First-principles data

Calculations on the gas-phase ligand exchange MoOCl4 + GeH4 → MoH(O)Cl3 + GeH3Cl with PW6B95-D3(BJ)//ωB97X-D3(BJ) (remark: not checked against measurements) yield a Δ‡H at 298 K (singlet PES, referenced to separated reactants) of 81.6 kJ mol⁻¹.
Calculations on the gas-phase oxidative addition Cu(hfac) + H2O → CuH(hfac)(OH) (hfac: hexafluoroacetylacetonate) with ωB97M-V//ωB97X-D3(BJ) (remark: this method missed its lab check on activation energies; the saddle lies below the product) yield a Δ‡H at 298 K (singlet PES, referenced to separated reactants) of 120.3 kJ mol⁻¹.
With ωB97M-V//ωB97X-D3(BJ), we obtain for the gas-phase protolysis W(NH2)3Cl2 + NH3 → W(NH2)4Cl + HCl (remark: this method missed its lab check on activation energies; the saddle lies below the separated products; strong spin-orbit coupling is left out) a doublet TS enthalpy relative to isolated reactants (T = 298 K) of 27.4 kJ mol⁻¹.
Calculations on gas-phase PH₃ activation by RhCl(CO)₂ through oxidative addition to yield RhH(PH₂)Cl(CO)₂ with ωB97M-V//ωB97X-D3(BJ) (remark: this method missed its lab check on activation energies) yield a Δ‡H at 298 K (singlet PES, referenced to separated reactants) of -39.5 kJ mol⁻¹.